Calculated properties

At the LDA level, a phosphorus-for-selenium substitution in 1T-tantalum diselenide [#164] (doped with 25% phosphorus and biaxially strained by -3% in the (0001) plane) shows a mean density of states in a window of roughly ±0.4 eV centred on E_F of 0.430 states/eV per atom.
According to optB88-vdW, ordered TaMoS0.5Se3.5 [#156] has a mean density of states in a window of roughly ±0.4 eV centred on E_F of 0.382 states/eV per atom.
At the LDA level, a neutral sulfur antisite on the tin site in HfSnTe3S [#6] (24 atoms/cell) (remark: doubtful: the average over energy may be far from the value at the Fermi level itself, and can even change the other way) shows a mean density of states in a window of roughly ±0.4 eV centred on E_F of 0.295 states/eV per atom.
At the PBEsol level, Mg2Ir5CoB2 [#127] shows a mean density of states in a window of roughly ±0.4 eV centred on E_F of 0.570 states/eV per atom, a spin polarization near the Fermi level of -26.57 % and a max. atomic spin moment m_s of 1.836 μB.
At the r2SCAN level, an arsenic-for-antimony substitution in pyrite-type gold diantimonide (1-in-16 replacement) shows a mean density of states in a window of roughly ±0.4 eV centred on E_F of 0.392 states/eV per atom.
At the rev-vdW-DF2 level, a silver-for-zinc substitution in NiZnSn2 [#164] (doped with 16.7% silver and biaxially strained by -2% in the (0001) plane) shows a mean density of states in a window of roughly ±0.4 eV centred on E_F of 0.399 states/eV per atom.
According to BLYP, W4Mo3N7 [#187] has a mean density of states in a window of roughly ±0.4 eV centred on E_F of 0.567 states/eV per atom.
At the PW91 level, B substituting for C (site 1 of 3) in SnC [P3m1] (1 in 12) shows a mean density of states in a window of roughly ±0.4 eV centred on E_F of 0.100 states/eV per atom.
According to PBEsol, Ru3Ir5 [#38] has a mean density of states in a window of roughly ±0.4 eV centred on E_F of 1.003 states/eV per atom.
At the PBEsol level, an aluminum-for-indium substitution in InBP2 [#160] (1-in-7 replacement) shows a mean density of states in a window of roughly ±0.4 eV centred on E_F of 0.101 states/eV per atom.
According to r2SCAN, Bi substituting for Sb (next to 8 Cu and 4 Ni) in Ni3Cu3Sb2 [P-4m2] (1 in 8) has a mean density of states in a window of roughly ±0.4 eV centred on E_F of 0.484 states/eV per atom.
According to rev-vdW-DF2, a neutral tantalum vacancy defect in CrTaSe4 [#187] (24 atoms/cell) (remark: doubtful) has a mean density of states in a window of roughly ±0.4 eV centred on E_F of 0.386 states/eV per atom.
At the RPBE level, Ni3Sn2Sb2 [#12] (ε_biaxial = -1%, strain plane (001) in the ordered-cell basis) shows a mean density of states in a window of roughly ±0.4 eV centred on E_F of 0.452 states/eV per atom.
At the PBEsol level, a neutral aluminum antisite on the niobium site (14-fold site) in AlNb2 [#194] (36 atoms/cell) shows a mean density of states in a window of roughly ±0.4 eV centred on E_F of 0.683 states/eV per atom.
At the optB88-vdW level, NbWSe4 [P-6m2] shows a mean density of states in a window of roughly ±0.4 eV centred on E_F of 0.411 states/eV per atom.
According to PBEsol, an indium-for-antimony substitution in NaCl-type tin antimonide (1-in-16 replacement) has a mean density of states in a window of roughly ±0.4 eV centred on E_F of 0.481 states/eV per atom.
At the r2SCAN level, As substituting for P in Cs2TiPCl [P-6m2] (1 in 7) shows a mean density of states in a window of roughly ±0.4 eV centred on E_F of 0.468 states/eV per atom, a spin polarization near the Fermi level of 77.46 %, a net μ_spin per cell of 13.3 μB and a max. atomic spin moment m_s of 1.385 μB.
At the RPBE level, HfMoC [#156] shows a mean density of states in a window of roughly ±0.4 eV centred on E_F of 0.610 states/eV per atom.
According to PBEsol, a lanthanum-for-strontium substitution in SrAg2 [#74] (dopant: La, 25%) has a mean density of states in a window of roughly ±0.4 eV centred on E_F of 0.503 states/eV per atom.
According to PBEsol, a niobium-for-molybdenum substitution (site 1 of 3) in TiMoN2 [#174] (dopant: Nb, 11.1%) has a mean density of states in a window of roughly ±0.4 eV centred on E_F of 0.197 states/eV per atom.
At the PBEsol level, Al8C3Ge3 [#8] shows a mean density of states in a window of roughly ±0.4 eV centred on E_F of 0.182 states/eV per atom.
At the PBEsol level, a neutral aluminum vacancy defect (site 2 of 5) in CuAl5 [#164] (48 atoms/cell) shows a mean density of states in a window of roughly ±0.4 eV centred on E_F of 0.377 states/eV per atom.
At the revTPSS level, a neutral N vacancy (next to 4 B) in AlB2N2P [Imm2] (30-atom cell) shows a mean density of states in a window of roughly ±0.4 eV centred on E_F of 0.205 states/eV per atom.
According to r2SCAN, an antimony-for-germanium substitution (5-fold site) in LaRhGe3 [#107] (dopant: Sb, 16.7%) has a mean density of states in a window of roughly ±0.4 eV centred on E_F of 0.315 states/eV per atom.